Simulation summary

| Formula | Space group | System | experiment | Method | Remark | Result |
|---|---|---|---|---|---|---|
| AlVC₂ | P3m1 | (0001) plane strained biaxially by +2% | - | PBEsol | doubtful | E(ε) − E(0) 11.71 meV per atom |
| Fe₄CoNi | Amm2 | - | - | PBE | - | V/N 11.6 Å³ per atom |
| AgVS₂ | C2/m | - | - | MACE-MPA-0 (machine-learned potential) | - | formation energy from the elements -0.62 eV atom⁻¹ |
| AuLaTe₂ | R3̄m | - | - | PBE | - | calculated smallest direct gap 1.190 eV |
| LiNiO2 | C2/m | at 10 GPa | LiNiO2 (layered, R-3m) at ambient pressure: density 4.8 g/cm³ (theoretical (crystallographic) density) | PBEsol | - | a-axis lattice constant 4.868 angstrom; b 2.811 angstrom; lattice parameter c 5.566 angstrom; mass per unit volume 5.239 g/cm³; mean nearest-neighbour (NN) spacing 1.951 angstrom; avg. NN distance at the Ni site (4 neighbors) 1.924 angstrom |
| ZrMoSi | P-62m | on the lattice of ZrRuSi | - | AM05 | - | density of states within about 0.2 eV of the Fermi energy 0.988 states/eV per atom |
| GaAlSb2 | Cm | +0.8% biaxial strain in the (001) plane | - | LDA | - | E(ε) − E(0) 1.080 meV per atom; ⟨σ∥⟩ (tension positive) 0.788 GPa |
| CrWN₂ | P3m1 | P3m1 ordered phase, 6% dissimilar pairs | - | MACE-MPA-0 (machine-learned potential) | - | V/N 9.2 Å³ per atom |
| BaCaTiSnO₆ | I4̄ | - | - | rigid-ion Morse (force field) | without LO-TO splitting | highest optical phonon frequency at Γ 847 cm⁻¹ |
| SnSiGe₂ | P4̄m2 | (001) plane strained biaxially by +2% | - | PBE0 | - | calculated E_gap 0.91 eV |
| caesium lead chloride | R3m | - | - | r²SCAN+rVV10 | - | calculated smallest direct gap 2.333 eV |
| Rb₂SrSnIBr₅ | Pmmm | - | - | PBE+D3(BJ) | - | effective mass of electrons 0.25 m0 |
| VReS₄ | - | two-dimensional (2D) nanosheet | - | r2SCAN | - | E_vac − E_CBM 4.61 eV |
| Ba₂BiPbS₆ | C2/m | - | - | SevenNet-l3i5 (machine-learned potential) | - | GH 8.25 GPa; Young's modulus (Voigt–Reuss–Hill average) 23.41 GPa; Poisson's ratio (Voigt–Reuss–Hill average) 0.418; polycrystalline P-wave velocity 3.348 km s⁻¹; S-wave velocity of the polycrystalline material 1.255 km s⁻¹; Debye temperature from elastic constants 139.7 K |
| NaCl-type gadolinium monobismuthide | - | (111) plane strained biaxially by +0.8% | - | PBEsol | - | net magnetization 3.49 μB per atom |
| CuO | - | sheet | - | PBE | without LO-TO splitting | highest optical phonon frequency at Γ 570 cm⁻¹ |
| Ni₃Sn₃In | Cm | - | - | PBE | - | density of states within about 0.2 eV of the Fermi energy 0.504 states/eV per atom |
| InNi₃ | I4/mmm | - | - | PBE | - | mean Fermi velocity ⟨vF⟩ 2.372 10⁵ m/s |
| MgLaYO₄ | I4mm | - | - | TPSS | doubtful | mh* (harmonic average over directions) 1.667 m0 |
| NaLiTe₂ | P6₃/mmc | - | - | PET-OMAD-S (machine-learned potential) | - | V/N 27.3 Å³ per atom |
| germanium carbide | Cm | - | - | PBE | - | formation energy from the elements 0.72 eV atom⁻¹ |
| Mg₄PbSiO₈ | F4̄3m | ε_biax = +3% in the (111) plane, all other strains zero | - | PBEsol | doubtful | mh* (harmonic average over directions) 3.323 m0 |
| HfNb₂VC₄ | R3m | (0001) plane strained biaxially by +1% | - | PBE | - | V/N 11.1 Å³ per atom |
| SrCoCrF7 | C2 | - | - | r2SCAN | - | net magnetization 0.00 μB per atom |